DFT results

Y3PtAg2In3 in P-62m | r²SCAN | wavelength (dip in reflectance) 420 nm | reflectance (dip in reflectance) 39 %
Sr2Mg4GaSn3 in P-4m2 | r²SCAN | wavelength (dip in reflectance) 650 nm | reflectance (dip in reflectance) 39 %